Crystal, Space group, System, Functional, Remark, Result
cubic Ni7Pt(110), Fm-3m, "outermost layer half a plane of Ni, subsurface Ni3Pt", r²SCAN, -, outer atoms move out from slab middle (Ni) -0.17 Å
Ag3BiS3, R3c, "(11-20) surface, ending in Ag over AgS2", r²SCAN, -, tensile surface stress averaged over directions -0.6 N/m
rhombohedral O2RbSc(0001), R-3m, "outermost layer half a plane of Rb, subsurface O, from the bulk band edges", HSE06, "The ionisation energy lies outside the usual range, so it may be wrong", ionization energy 1.8 eV
monoclinic InNbO6Sr2, P21/c, missing Nb atom, r2SCAN with HSE06 band edges, -, zero phonon line (electron capture at charge -1) 2.84 eV; relaxation energy (electron capture at charge -1) 2.53 eV
monoclinic HfO2, P21/c, Sr on Hf's site next to a vacancy of O, r²SCAN, -, "lowest energy found relative to the nearest pair (charge 0, 4.87 Å apart) 1.36 eV; lowest energy found relative to the nearest pair (charge 0, 4.98 Å apart) 1.31 eV"
monoclinic MgY2Zn4(001), C2/m, "outermost layer half a plane of Mg, subsurface Y", r²SCAN, -, tensile surface stress averaged over directions 0.9 N/m
tetragonal As4BeGe2Zn, I-42m, "antisite Be on the Zn sublattice, growth conditions most conducive to defect formation", r2SCAN with HSE06 band edges, -, formation energy with Fermi level at valence band top (charge 0) -0.04 eV
hafnon (HfO4Si), -, F–Ti complex (F_O–Ti_Hf), HSE06, -, binding energy (positive if they attract) (Fermi level at the valence band's top) 0.20 eV; binding energy (positive if they attract) (Fermi level at mid-gap) 0.67 eV; binding energy (positive if they attract) (between neutral defects) 3.27 eV
BaSrAg2, Amm2, "(100) surface, ending in half a plane of SrAg over BaAg", r²SCAN, -, tensile surface stress averaged over directions 0.1 N/m
orthorhombic Ca2Cu(100), Pnma, "outermost layer half a plane of Ca, subsurface half a plane of Ca and Cu", r2SCAN+rVV10, -, tensile surface stress averaged over directions 0.4 N/m
tetragonal InPt2U2(110), P4/mbm, "outermost layer half a plane of In, subsurface U", r²SCAN, -, work function 3.9 eV
orthorhombic GeTe, Cmcm, -, r2SCAN+rVV10, -, exfoliation energy 24.3 meV/Å²; exfoliation energy 109 meV/atom; exfoliation energy from a better stacking 29.2 meV/Å²
rutile F2Mg, P42/mnm, small electron polaron, r²SCAN, no self-trapped carrier was found, trapping energy 0.00 eV
tetragonal AgAlSe4Zn2, I-42m, missing Se atom, r2SCAN with HSE06 band edges, -, transition level above valence band (+2/0) 0.82 eV; transition level below conduction band (+2/0) 1.39 eV
molybdomenite (O3PbSe), -, "migration of the Pb interstitial, ion charge: 2, path: the easiest that leads in all three directions", r2SCAN on a learned potential's paths, -, migration barrier in all three directions 1.24 eV
V5SiB2, I4/mcm, "(001) surface, ending in half a plane of Si over 2 V", r²SCAN, -, work function 4.7 eV